Computed values

RPBE//rev-vdW-DF2 run on Al(CH3)-covered Ir(100), periodic surface cell of 1.19 square nanometres (remark: not checked against measurements) finished: adlayer formation energy per adsorbate at 0.8/nm², with bulk Al, gaseous CH4 and gaseous H2 as reference states = -1.83 eV, adlayer formation energy per adsorbate at 6.7/nm², with bulk Al, gaseous CH4 and gaseous H2 as reference states = -1.84 eV, adlayer formation energy per adsorbate at 8.4/nm², with bulk Al, gaseous CH4 and gaseous H2 as reference states = -1.50 eV, adlayer formation energy per adsorbate at 9.2/nm², with bulk Al, gaseous CH4 and gaseous H2 as reference states = -1.29 eV, adlayer formation energy per adsorbate at 10.1/nm², with bulk Al, gaseous CH4 and gaseous H2 as reference states = -1.12 eV